## GaPSe$_2$S$_2$ (space group No. 16)
r²SCAN+SOC results
valence-band spin splitting Δ$_v$: 0.00 meV
conduction-band spin splitting: 0.00 meV
conduction-band spin-splitting constant α: 0.08 eV Å

## SrAg2Ga (space group Pnma)
r2SCAN results
Sr 4d PDOS at E$_F$ (states/eV/Sr atom): 0.37
Ag 4d PDOS at E$_F$ (states/eV/Ag atom): 0.046
Ga 4s PDOS at E$_F$ (states/eV/Ga atom): 0.024
Ga 4p PDOS at E$_F$ (states/eV/Ga atom): 0.58